gaseous Ti(C5Me5)H3, name: trihydrido(pentamethylcyclopentadienyl)titanium by binary-encounter-Bethe (BEB) theory on G0W0 levels//ωB97X-D3(BJ) (remark: not checked against measurements) -> σ_ion (total, electron impact, 10 eV) 0.519 Å², σ_ion (total, electron impact, 12 eV) 2.02 Å², σ_ion (total, electron impact, 15 eV) 5.32 Å², σ_ion (total, electron impact, 20 eV) 12.5 Å², σ_ion (total, electron impact, 30 eV) 22.5 Å², σ_ion (total, electron impact, 50 eV) 30.3 Å²